We ran r²SCAN with a full core hole on an O atom (neighbours Zn at 1.89 Å (which has 3 O), Zn at 1.98 Å (4 O), Zn at 2.00 Å (4 O), Zn at 2.00 Å (4 O)) in InGaZnO4 with an amorphous structure (defect-free, quenched sample 1, 1 eV broadening, energy scale calibrated to ZnO's measured peak) (remark: not checked against measurements; a learned potential made the glass) and found that its peak cross-section of the O K-edge absorption (1st of 3 peaks) is 0.90 Mb, its peak cross-section of the O K-edge absorption (2nd of 3 peaks) is 0.92 Mb and its peak cross-section of the O K-edge absorption (3rd of 3 peaks) is 0.38 Mb.